formula, space group, system, theory, remark, result
CaMg2Se2S, "Imm2, orthorhombic", -, PBEsol, -, static dielectric constant 29.6
BSi2As, I-42d, -0.5% biaxial strain in the (100) plane, r²SCAN+SOC, -, volume 16.1 Å³ per atom
ordered PbSe0.25S0.5Te0.25, "Pmmm, orthorhombic", -, LDA, doubtful: it includes the strain energy of another functional's geometry, formation energy -0.45 eV per atom
VW2CN2, C2, at 10 GPa, r2SCAN, -, lowest optical phonon at the zone centre (negative if imaginary) 228.5 cm⁻¹
Co2RhNi3Cd6, Immm, on the lattice of Co2RhNi3Zn6, LDA (VWN), -, density of states within about 0.4 eV of the Fermi level 0.618 states/eV per atom
MgCuPdAu, Pmmm, -, PBEsol, without LO-TO splitting, highest zone-center phonon 290 cm⁻¹
manganese tin germanide Mn3SnGe2, "P6/mmm, hexagonal", -, optB86b-vdW, -, magnetic moment 0.94 μB per atom
ordered MgSe0.5Te0.5, "R-3m, rhombohedral", -, PBEsol, without LO-TO splitting, highest zone-center phonon 310 cm⁻¹